Computed values

Within RPBE//rev-vdW-DF2, the reaction Al(N(CH3)2)2* + RhCl(CO)2* → Al(N(CH3)2)2Cl* + Rh(CO)2* on Al/Rh-terminated RhAl(110) (remark: this method puts whole depositions too far uphill) is found to have an energy change of the surface reaction, each species adsorbed on its own of -0.97 eV.